* (2×1) Si(100) with one hydrogen atom chemisorbed on each atom of the surface dimers, etch step (*Si)2(*SiH)SnF + HF(g) → (*Si)2SnF2 + *SiH2 (HF breaking the Sn-Si dimer bond; Sn in place of the reacting Si atom), 1.18 nm² cell: HSE06-D3(BJ)//r²SCAN+rVV10 with a ωB97M-V cluster correction (remark: not checked against measurements) initial-state adsorption energy Ead (negative for binding) -0.56 eV, energy of the product state with respect to the non-interacting reactants -0.52 eV
* (101) face of α-cristobalite (SiO2) bearing 4.9 single silanols (≡Si–OH) per square nanometre, reaction O-SiH2(NEt2)* + NH2 → O-SiH2(NEtCHMe)* + NH3 (hydrogen abstraction by a radical; following O-H* + SiH2(NEt2)2 → O-SiH2(NEt2)* + HNEt2; the grafted Si is bonded to one O of the surface), 1.63 nm² cell: RPBE//r²SCAN+rVV10 (remark: not checked against measurements; no other adsorption site was searched) reactant Ead (negative for exothermic adsorption) 0.00 eV